First-principles data

VRh3 (Pm-3m) / SevenNet-0 (machine-learned potential) / heat of formation: -0.34 eV/atom
TeO2 (Ima2) / MS1 / heat of formation: -1.06 eV/atom [observed: TeO2 (P41212): formation enthalpy -77.3 kcal/mol (298 K)]